initially bare Ni(100), after adsorbing 1.0 H per nm² (0.96 nm² cell) was studied in r2SCAN+rVV10 (remark: from a provisional projection), where its mean ICOHP of the intact back bonds to Ni before the modification (surface Ni bonded to 1 H of the added atoms) equals -1.15 eV and its mean ICOHP of the intact back bonds to Ni after the modification (surface Ni bonded to 1 H of the added atoms) equals -1.06 eV. Within r2SCAN+rVV10, initially unpassivated NiAl(110) with fluorine adsorbed to an areal density of 8.7 atoms/nm² (in-plane supercell area: 0.92 nm2) (remark: a rebuilt layer, which a real surface needn't reach; from a provisional projection) is found to have a mean ICOHP of the intact back bonds to Ni before the modification (surface Al bonded to 1 F of the added atoms) of -1.32 eV and a mean ICOHP of the intact back bonds to Ni after the modification (surface Al bonded to 1 F of the added atoms) of -1.80 eV.